Calculated properties

hydroxylated monoclinic HfO2(001), with 7.6 bridging OH per nm², reaction O-H* + O-Zr(C5H5)(NMe2)2* → (O)2Zr(C5H5)(NMe2)* + HNMe2 (later ligand exchange; following O-H* + ZrCp(NMe2)3 → O-Zr(C5H5)(NMe2)2* + HNMe2; the grafted Zr is bonded to two O and one OH of the surface), lateral cell size 1.06 nm²; RPBE//r²SCAN+rVV10 (remark: not checked against measurements); reaction energy to the separated products -1.33 eV; ΔE_rxn to the separated products at the best site found -1.54 eV; energy change to the adsorbed products, before desorption -1.47 eV; energy cost of releasing the product molecule from the surface into the gas phase 0.15 eV
rhombohedral Bi2Se3 (space group No. 166), Ge-on-Bi substitution (GeBi); r²SCAN+rVV10 with HSE06 band edges (remark: this method missed its lab check); highest stable charge q 1 e; lowest stable charge state q -1 e
bixbyite In2O3 (space group Ia-3), Mg on In's site next to N on O's site, charge +1, C1 symmetry, local vibrational mode: the highest of 2, mainly a stretch of O-N; PBEsol at r²SCAN's lattice (remark: its lab check passed, but had no case like this); ω_harm 1028 cm-1
ZrN (space group No. 225), Cd diffusion via vacancies, occupying the N lattice site, associated with a missing N atom; PBEsol on r²SCAN geometries (remark: not checked against measurements); solute–vacancy binding energy (positive = attractive) 0.11 eV
inward diffusion of F at the Ru/Si-terminated CsCl-type RuSi(110) surface, the most weakly bound atom of an adsorbed layer of 5.5 F atoms/nm² (4 per cell), with the others left on the surface, from its most stable site on the surface to that 2.15 to 4.3 Å deep; rev-vdW-DF2 (remark: not checked against measurements; metastable, as a structure with another adatom moved lies lower; a lower route may have been missed; a lower minimum on the outer side makes the barrier from there higher; the saddle leads to a state with a displaced host atom; the saddle leads to a state with another adatom moved); overall activation barrier Ea (not ZPE-corrected) 4.63 eV; ZPE correction to the activation energy -0.01 eV; attempt frequency at 300 °C 5.5e+11 s⁻¹
wurtzite AlN doped with Ca on 6.25% of cation sites and charge-compensated by vacancies on 2.08% of the N sites, no applied stress, one quasirandom Al45Ca3N47 supercell, single-domain homogeneous reversal by way of the h-BN-type structure; LDA (remark: the same calculation in r2SCAN+rVV10 missed its lab check; real films switch at far lower fields); forward-switching intrinsic Ec, from the steepest gradient of the energy–polarization path 24.4 MV/cm; intrinsic coercive field from the maximum slope of the switching path, backward 25.2 MV/cm
Si(100)-(2×1):H with H–Si–Si–H dimers, C atom (in C4H10O2Sb; bonded to 2 H, O and C; one of 2 alike) of the adsorbed product of the step Si-H* + Sb(OEt)3 → Si-Sb(OEt)2* + EtOH, surface coverage 0.85 nm⁻²; r²SCAN ΔSCF on r²SCAN+rVV10 geometries (remark: not checked against measurements; the product may have lower forms; less sure, as electrons probably drifted into a level that the hole pulls down); core-level C 1s binding-energy shift (relative to C bonded to 2 H, O and C in gaseous Sb(OEt)3) -1.26 eV; final-state (screening) part of the C 1s shift (relative to C bonded to 2 H, O and C in gaseous Sb(OEt)3) -1.45 eV
m-HfO2(-111) fluorinated to 18.3 F per nm², reaction Hf(NMe2)* + F* + HNMe2(g) → Hf(NMe2)2* + HF(g) at a top Hf atom (originally bonded to 6 F; already out on the surface, 6.3 Å from its lattice site), rebuilt surface, 1.31 nm² simulation cell; RPBE//r²SCAN+rVV10 (remark: not checked against measurements; includes a rearrangement of the surface; the surface has many rebuilt forms, and lower ones may exist; the surface is metastable, as it has a lower form); ΔE of ligand uptake 1.43 eV
an α-In2Se3-type monolayer of GaInSe3 (Se-Ga-Se-In-Se from the bottom), the polar form is the one with its fourfold metal below, in a form that is polar, but stacked as AbBaC, on the polar form's lattice; LDA (remark: not checked against measurements); total-energy difference E − E(polar) 9.59 meV per 5-atom cell
inward diffusion of O at the Ir(111) surface, the most weakly bound atom of an adsorbed layer of 5.2 O atoms/nm² (3 per cell), with the others left on the surface, from its most stable site up to 2.15 Å deep to that 2.15 to 4.3 Å deep; BEEF-vdW on rescaled rev-vdW-DF2 geometries (remark: not checked against measurements; not the effective barrier, as the route passes a lower minimum that would trap the atom); ETS − EIS without zero-point energy 2.71 eV
amorphous oxide with a metal composition of In:Ga:Zn = 2:3:1, O atom (bonded to 1 In and 2 Ga; 1.75 Å from the defect) at interstitial H (charge -1; as a hydroxyl; nearest metals Ga at 2.3 Å, Ga at 2.3 Å, Ga at 2.7 Å, In at 2.8 Å and In at 2.9 Å); HSE06 on r²SCAN geometries (remark: such values missed their lab check; a learned potential made the glass; metals trap two of the electrons, and in HSE06 such forms are almost never as stable as charge +1); ¹⁷O quadrupole coupling C_Q (eQV_zz/h) -4.77 MHz
amorphous WO3, reaction W-O + NH3 → W-NH2 + H-O of one molecule with one W-O bond, at one 1.94 Å bond picked for a low transition state, with the attacked W bonded to 5 O, and the leaving O to 2 W at an angle of 105° to the bond; rev-vdW-DF2 on r²SCAN+rVV10 geometries (remark: not checked against measurements; a learned potential made the glass; other bonds change too; its cells are open ones, with large voids; the search is unsure in glasses with a metal; counted from a lower form of the glass); initial-state energy (molecule next to the bond) referenced to the free gas and the bare glass -1.67 eV
bare Ag(111), ordered monolayer of the thiol C7H8S (R-SH → RS* + ½ H2, R = benzyl), 3.97 molecules per nm², 2 per cell; rev-vdW-DF2 (remark: this kind of calculation missed its lab check; without the metal adatoms that real thiolates bind; such changes were mostly too negative); work function difference (coated minus uncoated) -0.63 eV
WSi2 (space group No. 139), Ca diffusion via vacancies, occupying the Si lattice site, associated with a missing Si atom; RPBE on r²SCAN geometries (remark: not checked against measurements; may not be converged with the cell's size); solute–vacancy binding energy (positive = attractive) 0.85 eV
the reaction Mo(NH3)Cl5* → Mo(NH2)Cl5* + H* on Mo/N-terminated β-Mo2N(001); rev-vdW-DF2 (remark: this method missed its lab check; the path may rise further; only an estimate, as no saddle converged); barrier height from the adsorbed reactant to the transition state 0.64 eV
cristobalite-like GeSe2 (space group No. 122), interstitial Li atom (Li_i); HSE06; shortest Li–Se bond length, q = +1 2.54 Å
a-InGaO (In:Ga = 2:1), O atom (bonded to 4 In; 2.29 Å from the defect) at an O vacancy (charge +2; the missing O was bonded to 2 In and 1 Ga; nearest metals Ga at 2.0 Å, In at 2.0 Å, In at 2.5 Å, In at 3.4 Å and In at 3.4 Å); HSE06 on r²SCAN geometries (remark: such values missed their lab check; a learned potential made the glass); ¹⁷O quadrupole coupling C_Q (eQV_zz/h) -1.80 MHz
IrO2 (space group No. 136), rutile type, tensile loading in the [110] direction, transverse and shear stresses relaxed; r2SCAN; ΔV/V0 at 1% tensile strain 0.7 %; ΔV/V0 at 2.5% tensile strain 1.7 %; ΔV/V0 at 5% tensile strain 3.4 %; ΔV/V0 at 7.5% tensile strain 5.1 %; ΔV/V0 at 10% tensile strain 6.9 %; ΔV/V0 at 12.5% tensile strain 8.7 %
the reaction Zn(iPr-amd)(C2H5)* → Zn(iPr-amd)* + C2H5* on Cu(111), iPr-amd: N,N'-diisopropylacetamidinate; r²SCAN+rVV10//rev-vdW-DF2 (remark: this method puts whole depositions too far uphill); reaction energy with each species adsorbed separately 0.01 eV
gaseous InCl2(OPh), name: dichloro(phenoxo)indium; G0W0@ωB97X-D3(BJ)//ωB97X-D3(BJ) (remark: not checked against measurements); BE of occupied level 20 (levels counted from the highest, degeneracies grouped) 26.0 eV; BE of occupied level 21 (levels counted from the highest, degeneracies grouped) 26.3 eV; BE of occupied level 22 (levels counted from the highest, degeneracies grouped) 26.5 eV; BE of occupied level 23 (levels counted from the highest, degeneracies grouped) 26.6 eV; BE of occupied level 24 (levels counted from the highest, degeneracies grouped) 31.2 eV
Pd2Al3 (space group No. 164), D5₁₃ structure, uniaxial tension along [2-1-10], all other stress components relaxed; r2SCAN (remark: past the first instability in r2SCAN); transverse strain perpendicular to the loading direction and to [01-10] at 15% tensile strain -2.3 %; transverse strain perpendicular to the loading direction and to [01-10] at 17.5% tensile strain -2.6 %; transverse strain perpendicular to the loading direction and to [01-10] at 20% tensile strain -2.9 %; transverse strain perpendicular to the loading direction and to [01-10] at 22.5% tensile strain -3.3 %; transverse strain perpendicular to the loading direction and to [01-10] at 25% tensile strain -3.5 %; transverse strain perpendicular to the loading direction and to [01-10] at 27.5% tensile strain -3.9 %
As on Ga's site with added H near the interface of Al2O3 on As-terminated In0.5Ga0.5As(001), 5.5 Å into the In0.5Ga0.5As from its upper (001) interface with Al2O3, arsenic-terminated (interface 1); TASK (remark: one site in one model; shallow levels aren't counted; the passivant doesn't stay bonded at the defect); lowest-energy charge state with the Fermi level at the In0.5Ga0.5As valence band edge 1 e; q (EF at In0.5Ga0.5As CBM) -1 e
SiO2(101) surface in the α-cristobalite phase with a silanol number of 4.9 OH/nm² (single silanols), etch step (*O)2Si(OH)2 + H2O(g) → (*O)Si(OH)3 + *OH (H2O breaking the Si-O back bond, with a neighbouring group of the surface as the proton's relay; once the site has reacted with 1 H2O), 1.63 nm² slab model; r²SCAN+rVV10 (remark: not checked against measurements); adsorption energy E_ads before reaction (negative = exothermic) -0.73 eV; energy change on forming the product from the separated reactants -0.14 eV; reaction energy ΔE at the best site identified (product minus isolated reactants) -0.37 eV
(2×1) phase of H-covered Ge(001), reaction GeH4(g) + H* → GeH3* + H2(g) (exchange with a surface group; the molecule's Ge atom gives one of its own H atoms to the leaving group, and takes the surface's) at a surface Sn atom next to Ge, lateral cell area of 2.56 nm²; r²SCAN+rVV10; ZPE correction to the activation barrier, relative to the adsorbed state -0.12 eV; ΔZPE of the transition state relative to the separated reactants -0.09 eV; zero-point vibrational energy (ZPVE) correction to the adsorption energy of the reactant before it reacts 0.03 eV